Within r2SCAN+rVV10, trigonal K2SrO2 (0001) (space group No. 164) is found to have a semilocal electron affinity of -0.93 eV and a semilocal ionisation energy of 1.50 eV.

Within r2SCAN+rVV10, the (010) surface of RbAl7O2N6 (space group Cmc21) is found to have a semilocal electron affinity of -2.67 eV and a semilocal ionisation energy of 1.39 eV.

Within r2SCAN+rVV10, the (001) surface of Cd3(SH)S2Cl (space group P21/m) is found to have a semilocal electron affinity of 4.21 eV and a semilocal ionisation energy of 6.30 eV.

Within r2SCAN+rVV10, rhombohedral Li7TaO6 (11-23) (space group No. 146) (remark: a learned potential puts a cut that couldn't be used 0.25 J/m² lower) is found to have a semilocal electron affinity of -0.01 eV and a semilocal ionisation energy of 4.99 eV.

The (100) surface of NaBiTiO4 (space group Pbcm) was studied in r2SCAN+rVV10, where its semilocal electron affinity equals 2.40 eV and its semilocal ionisation energy equals 4.95 eV.

Within r2SCAN+rVV10, the (001) surface of alpha-V2O5 (space group Pmmn) is found to have a semilocal electron affinity of 6.84 eV and a semilocal ionisation energy of 8.95 eV. When V2O5 (Pmmn) is measured, the electron affinity is 6.46 eV.

Within r2SCAN+rVV10, monoclinic ordered SiSe1.5S0.5 (001) (space group No. 8) (remark: from the mean of two unlike faces) is found to have a semilocal electron affinity of 3.74 eV and a semilocal ionisation energy of 6.00 eV.

The (11-26) surface of paraelectric LiNbO3 (space group R-3c) was studied in r2SCAN+rVV10 (remark: a learned potential puts a cut that couldn't be used 0.10 J/m² lower; the crystal distorts in a learned potential), where its semilocal electron affinity equals 4.47 eV and its semilocal ionisation energy equals 7.47 eV. Experiment gives LiNbO3 (R3c) an electron affinity of 1.5 eV.

The (010) surface of PbSe (space group Cmcm) was studied in r2SCAN+rVV10 (remark: the crystal distorts in a learned potential), where its semilocal electron affinity equals 3.53 eV and its semilocal ionisation energy equals 4.62 eV. In the lab, PbSe (Fm-3m) shows an electron affinity of 4.2 eV.

Within r2SCAN+rVV10, the (110) surface of Ba3WO6 (space group Fm-3m) (remark: the crystal distorts in a learned potential) is found to have a semilocal electron affinity of 2.21 eV and a semilocal ionisation energy of 5.34 eV.

monoclinic Cu2CdSiSe2S2 (100) (space group No. 5) was studied in r2SCAN+rVV10, where its semilocal electron affinity equals 3.83 eV and its semilocal ionisation energy equals 4.92 eV.

orthorhombic Cs3Li2GeAsP2 (100) (space group No. 63) was studied in r2SCAN+rVV10, where its semilocal electron affinity equals 1.84 eV and its semilocal ionisation energy equals 2.99 eV.

Within r2SCAN+rVV10, tetragonal Pb3O2(OH)2 (110) (space group No. 82) is found to have a semilocal electron affinity of 2.32 eV and a semilocal ionisation energy of 4.95 eV.

The (001) surface of K4Ba8SbAs3O4 (space group P1) was studied in r2SCAN+rVV10, where its semilocal electron affinity equals 0.52 eV and its semilocal ionisation energy equals 2.06 eV.

Within r2SCAN+rVV10, rhombohedral Bi6TeO12 (11-20) (space group No. 148) is found to have a semilocal electron affinity of 2.28 eV and a semilocal ionisation energy of 5.11 eV.

triclinic BiGaHf2Ti4O16 (010) (space group No. 2) was studied in r2SCAN+rVV10, where its semilocal electron affinity equals 5.59 eV and its semilocal ionisation energy equals 8.07 eV.